Computed values

Formula, Case, Functional, Remark, q at EF of the electrode [e], Number of electrons transferred from the defect to the electrode (Bader), net atomic charge of H from Bader analysis [e], "d(H–Hf), shortest bond of the H atom [Å]"
interstitial H in a stack of monoclinic HfO2(010) sandwiched between TiN(001) electrodes, "monoclinic HfO2 side of interface 2, 10.4 Å from the outer electrode plane, sheet density 9.4×10¹³ cm⁻²", r2SCAN, one site in one model, -1, -0.44, -0.53, 1.98